According to PBEsol ΔSCF on r2SCAN+rVV10 geometries, a C atom (bonded to 3 H and C; one of 6 alike) of intact adsorbed Mo(NtBu)2(NMe2)2 on (-111)-oriented monoclinic HfO2 after surface hydroxylation (2.3 × 10¹⁴ terminal and 2.3 × 10¹⁴ bridging OH groups/cm²) (surface coverage 0.57 nm⁻²) (remark: not checked against measurements) has a core-level C 1s binding-energy shift (relative to C bonded to 3 H and C in gaseous Mo(NtBu)2(NMe2)2) of -0.12 eV.

According to r2SCAN+rVV10, an S atom (in Cl2OS; bonded to O and 2 Cl, and to C of the surface) of reacted SOCl2 (turned into CH3Cl2OS (with CH3 from the slab, on Si)) on α-cristobalite SiO2(101) with OSiMe3 and OH coverages of 2.4 and 2.4 nm⁻² (surface coverage 0.61 nm⁻²) (remark: one of several forms of this termination; other products may be lower) has a bond length S-O of 1.67 Å, a shortest bond length S-Cl of 2.06 Å, a longest bond length S-Cl of 2.43 Å, a bond length S-C (to the surface) of 1.80 Å and a height above the adsorbate-free surface's top heavy atom of -0.5 Å.

According to PBEsol on HSE06 geometries, F on C's site next to Si on C's site in 4H-SiC (space group P63mc) (4H polytype, charge 0, spin 1/2, on the quasi-cubic site of C and the quasi-cubic site of C, about C1 symmetry, nucleus: Si with 3 C at 1.86 to 1.88 Å, with the most spin) (remark: the isotropic part lacks core polarization) has an isotropic ²⁹Si hyperfine coupling a of -321 MHz and an axial ²⁹Si hyperfine coupling b (A∥ = a + 2b) of -46.5 MHz.

At the harmonic transition-state theory on RPBE//rev-vdW-DF2 level, the dissociation of adsorbed cyclo[CH(SiI)CHCHCHCH] into adsorbed cyclo[CH(Si)CHCHCHCH] and adsorbed I on the Si-terminated (021) surface of C49-TiSi2 (cell axes ordered a < c < b) (remark: the barrier may be too low, as DFT didn't follow the whole path) shows a log10 of the forward rate constant in s⁻¹ (200 °C) of 6.9, a log10 of the forward rate constant in s⁻¹ (300 °C) of 7.9, a log10 of the forward rate constant in s⁻¹ (400 °C) of 8.6 and a log10 of the backward rate constant in s⁻¹ (300 °C, per site at unit coverages) of 1.3.